{"formula": "Ba2InO3F", "sg": "P4/nmm", "case": "F vacancy", "xc": "DD-RSH-CAM", "remark": "further charges may be stable", "transition level above valence band (+1/0) [eV]": 3.64, "transition level below conduction band (+1/0) [eV]": 1.46, "transition level above valence band (0/-1) [eV]": 4.30, "transition level below conduction band (0/-1) [eV]": 0.81}
{"formula": "MgZn2Se3", "sg": "Cc, No. 9", "case": "Zn on the Se site (Zn_Se), site 4a at 0.37 0.24 0.63", "xc": "DD-RSH-CAM", "remark": "further charges may be stable", "transition level above valence band (+2/+1) [eV]": 2.10, "transition level below conduction band (+2/+1) [eV]": 1.41, "transition level above valence band (+1/0) [eV]": 2.26, "transition level below conduction band (+1/0) [eV]": 1.26, "transition level above valence band (0/-1) [eV]": 3.06, "transition level below conduction band (0/-1) [eV]": 0.46}